DFT results

| Compound | System | Method | Remark | Dissociation energy at 0 K [eV] |
|---|---|---|---|---|
| gas-phase dissociation c-C4F7 → C4F6 (SMILES FC1(F)[C]C(F)(F)C1(F)F) + F | parent molecule: heptafluorocyclobutyl radical | PBE0-D3(BJ)//ωB97X-D3(BJ) | not checked against measurements | 5.23 |
| the gas-phase dissociation In(OEt) → In + OEt | - | CCSD(T)//ωB97X-D3(BJ) | not checked against measurements; a structure keeps a stray imaginary mode | 3.47 |
| gas-phase dissociation InEt2 → InEt + C2H5 | - | ωB97M-V//ωB97X-D3(BJ) | not checked against measurements | 0.93 |
| gas-phase dissociation AlHMe2 → AlMe2 + H | - | CCSD(T)//ωB97X-D3(BJ) | not checked against measurements | 3.64 |
| the gas-phase dissociation SiF2(NiPr2) → SiF2 + NiPr2 | - | PBE0-D3(BJ)//ωB97X-D3(BJ) | not checked against measurements | 2.07 |
| GeF(NH2)2 → GeF(NH2) + NH2 (gas phase) | - | ωB97M-V//ωB97X-D3(BJ) | not checked against measurements | 1.30 |
| gas-phase dissociation AlCl2(NHMe) → AlCl2 + NHMe | - | PBE0-D3(BJ)//ωB97X-D3(BJ) | not checked against measurements | 4.04 |
| the gas-phase dissociation In(SiCl3)Cl2 → In(SiCl3)Cl + Cl | - | B2GP-PLYP-D3(BJ)//ωB97X-D3(BJ) | not checked against measurements | 3.74 |
| H atom loss from gaseous HCOF to form FCO | - | CCSD(T)//ωB97X-D3(BJ) | not checked against measurements | 4.30 |
| vapor-phase Co(SiCl3) splitting into one cobalt atom and SiCl3 | - | PBE0-D3(BJ)//ωB97X-D3(BJ) | not checked against measurements | 2.59 |
| gas-phase dissociation SiH3CH2SiH2Me → SiH3CHSiH2CH3 + H | parent molecule: 1,3-disilabutane | PBE0-D3(BJ)//ωB97X-D3(BJ) | not checked against measurements | 4.06 |
| gas-phase dissociation Ta(tBu)F4 → TaF4 + tBu | - | ωB97M-V//ωB97X-D3(BJ) | not checked against measurements | 2.63 |
| H atom loss from gaseous RuHCl3 to form RuCl3 | - | r2SCAN-D4//ωB97X-D3(BJ) | not checked against measurements; a ground state's spin is unsure | 2.30 |
| SiCl3(NH2) → SiCl3 + NH2 (gas phase) | - | ωB97M-V//ωB97X-D3(BJ) | not checked against measurements | 4.74 |
| gas-phase dissociation Si(OMe)(OEt) → Si(OMe) + OEt | - | ωB97M-V//ωB97X-D3(BJ) | not checked against measurements; a structure keeps a stray imaginary mode | 4.77 |
| the gas-phase dissociation Ga(SiH3) → Ga + SiH3 | - | ωB97M-V//ωB97X-D3(BJ) | not checked against measurements | 2.26 |
| gas-phase dissociation GaMe3(NCMe) → GaMe2(NCMe) + CH3 | NCMe: acetonitrile | B2GP-PLYP-D3(BJ)//ωB97X-D3(BJ) | not checked against measurements | 3.28 |
| the gas-phase dissociation GaClI2 → GaI2 + Cl | - | r2SCAN-D4//ωB97X-D3(BJ) | not checked against measurements | 3.92 |
| the gas-phase dissociation GeH3(OSiMe3) → GeH2(OSiMe3) + H | - | ωB97M-V//ωB97X-D3(BJ) | not checked against measurements | 3.49 |
| gas-phase dissociation ReO(OMe) → Re(OMe) + O | - | ωB97M-V//ωB97X-D3(BJ) | not checked against measurements | 6.90 |
| I atom loss from gaseous CF2ICF2I to form CF2ICF2 | parent molecule: tetrafluoro-1,2-diiodoethane | PBE0-D3(BJ)//ωB97X-D3(BJ) | not checked against measurements | 2.06 |
| MoCl2(CO)2 → MoCl2(CO) + CO (gas phase) | - | CCSD(T)//ωB97X-D3(BJ) | not checked against measurements; a ground state's spin is unsure | 1.70 |
| V(OH)4 → V(OH)3 + OH (gas phase) | - | PBE0-D3(BJ)//ωB97X-D3(BJ) | not checked against measurements | 3.81 |
| the gas-phase dissociation SiFClBr → SiFCl + Br | - | ωB97M-V//ωB97X-D3(BJ) | not checked against measurements | 1.83 |